transition-state theory on r2SCAN+rVV10 run on bare (110) face of molybdenum, reaction [C6H6N]* + Si(OH)(OtBu)3 → OH* + [C6H6N]Si(OtBu)3* (Si(OH)(OtBu)3 = tris(tert-butoxy)(hydroxy)silane) at a full inhibitor layer of aniline (bound by aniline → C6H6N* + ½ H2; 2.6 per nm²), less one molecule per cell,, 1.54 nm² slab cell, gas phase at 10 Pa (remark: not checked against measurements; with estimated vibrations) finished: Arrhenius activation energy referenced to the adsorbed state at 250 °C = 1.32 eV, log10 of the forward prefactor in s⁻¹ at 250 °C, with the adsorbed state as the initial state = 12.2, base-10 logarithm of the unimolecular rate constant from the adsorbed state in s⁻¹ at 250 °C = -0.6, log10 of the backward rate constant (s⁻¹) at 250 °C = 1.2, log10 of the forward rate per site in s⁻¹ at 250 °C, ignoring the reverse reaction = -3.2